Calculated properties

Within r2SCAN, tetragonal strontium magnesium palladium antimonide Sr₂MgPd₄Sb₃ (P4̄m2) ((100) in-plane biaxial strain of +3.6%) is found to have a near-Fermi-level density of states (DOS, window half-width ≈ 0.2 eV) of 0.432 states/eV per atom and an average in-plane stress (σxx + σyy)/2 (tensile > 0) of 4.560 GPa.
orthorhombic Sr-Rh-Ru compound Sr₂Rh₂Ru (Immm) was studied in LDA, where its total magnetic moment per atom equals 0.1 μB per atom.
monoclinic SnPbSTe (P2/m) was studied in PET-OMAD-S (machine-learned potential), where its volume per atom equals 28 Å³/atom.
rhombohedral niobium tantalum chromium carbide NbTaCr₂C₄ (R3̄m) was studied in PET-OMat-S (machine-learned potential), where its ΔHf equals -0.2 eV per atom.